DFT results

According to r2SCAN, Sr₂MgAu₂ (Immm) has a mean Bader basin volume (Sr) of 21.2 Å³, a mean Bader basin volume (Mg) of 14.6 Å³ and a mean Bader basin volume (Au) of 41.0 Å³. According to r2SCAN, CsOsC3O3Cl3 (P21/c) has an electron density of states mass of 11 m_e, an effective density of conduction states at 300 K of 9.7e+20 per cm³, a distance to the next conduction band of 0.00 eV, a hole mass of 26 m_e, a hole density of states mass of 18 m_e and an effective density of valence states at 300 K of 1.9e+21 per cm³. At the r2SCAN level, Y₃Pt₄Ga₄ (Immm) shows a field gradient Vzz (Ga) of 4.96 ×10²¹ V/m², a field gradient's asymmetry (Ga) of 0.31, a quadrupole coupling size (Ga) of 20.5 MHz and a highest NQR line (Ga) of 10.4 MHz. According to r2SCAN, MgInAlO₄ (P4₁22) has a distance to the next valence band of 0.00 eV. According to r2SCAN, CaMgRhGe2 (I-4m2) has an interband ε2 (0.5 eV) of 54, an interband ε2 (0.75 eV) of 42, an interband ε2 (1 eV) of 23, an interband ε2 (1.25 eV) of 15, an interband ε2 (1.5 eV) of 14 and an interband ε2 (2 eV) of 10. At the r2SCAN level, Pt3Au (Pm-3m) shows a states at Fermi level with spin-orbit coupling of 0.82 per eV per atom. According to r2SCAN, HfP2 (Pnma) has a mean Bader basin volume (Hf) of 12.3 Å³ and a mean Bader basin volume (P) of 18.4 Å³. According to r²SCAN+rVV10, C₁₂H₁₀Cl₂NNaO₅ (P1̄) has an elastic constant (C44) of 8.1 GPa, an elastic constant (C55) of 10.0 GPa, an elastic constant (C66) of 16.4 GPa, an elastic constant (C14) of -4.2 GPa, an elastic constant (C15) of 5.9 GPa and an elastic constant (C16) of -11.9 GPa.